V_O + H near the interface of amorphous Al<sub>2</sub>O<sub>3</sub> on beta-Ga<sub>2</sub>O<sub>3</sub>(-201), within non-crystalline Al<sub>2</sub>O<sub>3</sub>, 1.4 Å from interface no. 1
functional: r²SCAN
remark: one site in one model; the passivant doesn't stay bonded at the defect; its depth differs with its charge; the same calculation in HSE06 missed its lab check
transition level above valence band of β-Ga2O3 (+3/+1): 2.21 eV

C on O's site with added H near the interface of amorphous SiO2 on β-Ga2O3(-201), β-Ga<sub>2</sub>O<sub>3</sub>, 3.2 Å from interface 1
functional: r²SCAN
remark: one site in one model; a metastable level in HSE06; includes a wider rearrangement of the stack; the same calculation in HSE06 missed its lab check
transition level above valence band of β-Ga2O3 (+4/+3): 0.48 eV
transition level above valence band of β-Ga2O3 (+3/+2): 2.55 eV